Calculations on BaZn3Si (P4/nmm) with SevenNet-0 (machine-learned potential) (remark: doubtful: it relaxed to a cell whose proportions differ from the given one's by over 8%) yield an arithmetic mean of the Voigt and Reuss shear moduli of 11.72 GPa, a Young's modulus (Voigt–Reuss–Hill average) of 32.02 GPa, an elastic stiffness c11 of 47.68 GPa, an elastic stiffness c12 of 31.24 GPa, an elastic stiffness c13 of 36.71 GPa and an elastic stiffness c33 of 61.48 GPa.
Calculations on elemental nitrogen (N) (C2/m) (at 1.5 GPa) with rev-vdW-DF2 yield an average electron effective mass of 1.64 m_0.